formula & space group & method & onset of strong absorption (10 per μm) [eV] & reflectance at 589 nm [%] & refractive index at 589 nm & extinction coefficient at 589 nm & refractive index at 193 nm & extinction coefficient at 193 nm \\
\hline
TeSe3O8 & #6 & rev-vdW-DF2 & 3.703 & 17.39 & 2.431 & 0.000 & 1.736 & 1.614 \\